{"compound": "dissociative ionization of gaseous IrH(CO)3 to IrH(CO)2⁺ + CO + 2e⁻ by electron impact", "method": "PBE0-D3(BJ)//ωB97X-D3(BJ)", "remark": "not checked against measurements", "thermochemical threshold at 0 K [eV]": 10.30}
{"compound": "elemental silicon", "system": "Ga-vacancy complex (Ga_Si–V_Si), charge 0, spin 1/2, about Cs symmetry, nucleus: Si with 4 Si at 2.35 to 2.36 Å, 3.83 Å from the atom with the most spin, mean of 2 alike", "method": "r2SCAN on HSE06 geometries", "atomic spin population (Voronoi partitioning) [electrons]": 0.036}
{"compound": "O interstitial in an amorphous Ga-Zn mixed oxide (Ga:Zn = 1:2 by moles of metal)", "system": "site whose q = 0 relaxed structure is a peroxide, cation distances 1.89 Å (Ga) and 2.03 Å (Zn) for one O, 2.05, 2.23 and 2.24 Å (all Zn) for the other", "method": "DD-PBE0", "remark": "a learned potential made the glass; not checked against measurements, and a related check on crystals missed; one site in one model", "(0/2-) CTL below the CBM [eV]": 1.89, "(0/2-) CTL above the VBM [eV]": 2.09}
{"compound": "InGaZnO4 (amorphous)", "system": "Zn atom (neighbours O at 1.92, 1.96 and 1.97 Å; nearest metal Ga at 2.94 Å; 1.75 Å from the defect) with the most spin in its sphere at an O vacancy (charge +1; the missing O was bonded to 3 In and 1 Zn; nearest metals Zn at 1.8 Å, In at 2.2 Å, In at 2.4 Å, In at 2.5 Å and Zn at 3.0 Å)", "method": "r²SCAN", "remark": "a learned potential made the glass; this form is never the stable one in HSE06", "s-channel spin population in the atom's projector augmented-wave sphere [electrons]": 0.068, "np↑ − np↓ within the atomic PAW sphere [electrons]": 0.058, "d-projected spin population within the atomic PAW sphere [electrons]": 0.001}